Calculated properties

Formula & Space group & System & Theory & Remark & Result & experiment \\
\hline
Fe2 Ni1 Te2 & - & isolated sheet & HSE06 hybrid DFT & - & largest local spin magnetic moment μ$_{spin}$ 3.089 μB; density of states within about 0.4 eV of the Fermi energy 0.314 states/eV per atom; spin polarization ratio near the Fermi energy -15.42 % & - \\
Ca1 P2 Zn2 & P-3m1 & substitutional Te impurity at the P site (TeP), 1 out of 12 & r2SCAN meta-GGA & - & substitutional energy 1.14 eV & - \\
(10-10)-oriented La3 Mg1 Zn4 surface & R-3m & 5.8 Å thick film & r2SCAN meta-GGA & - & vacuum work function 3.11 eV & - \\
ordered GaSe$_{0.5}$S$_{0.5}$ & Cm & - & PET-MAD-S 1.6+D3(BJ) (machine-learned potential) & - & bulk modulus 34 GPa & - \\
Cu1 Fe1 O3 & R-3 & - & GGA-PBEsol & not the ground state & frequency of the lowest Γ-point optical mode (negative values denote imaginary frequencies) 135.2 cm-1 & - \\
MoPd4 & R-3m & neutral Mo vacancy, 35-atom cell, Pd-rich & PET-OMat-S (machine-learned potential) & - & E$_{form}$ 1.30 eV & - \\
Ag1 Au8 Pd2 & C2/m & - & PET-MAD-S 1.6 (machine-learned potential) & - & bulk modulus 120 GPa & - \\
(101)-oriented B2 Nb3 surface & P4/mbm & 7.2 Å thick film & BEEF-vdW & - & vacuum work function 3.95 eV & B2 Nb3 (P4/mbm): work function = 3.37 eV (298 K) \\
Ag1 Pd4 Sc3 & R-3m & substitutional La impurity at the Sc site (LaSc) (8-fold site), 1 out of 12 & HSE06 hybrid DFT & - & density of states within about 0.4 eV of the Fermi energy 0.461 states/eV per atom & - \\
Al4 Ga4 Se7 Te1 & P3m1 & neutral Ga vacancy (VGa) (site 4 of 4), 48-atom simulation cell & r²SCAN+D3(BJ) & - & mean outward relaxation of the nearest neighbours around the defect -0.337 angstrom; largest displacement of a host atom 1.508 angstrom & - \\
Bi1 Co2 Ga1 Nb2 & I-42d & neutral Ga vacancy (VGa), 24-atom supercell, referenced to the pure elements & r2SCAN meta-GGA & - & E$_{form}$ 5.23 eV & - \\
Bi3 O4 Se2 Y1 & Amm2 & - & SG4 & - & conduction-band effective mass 0.55 mₑ & - \\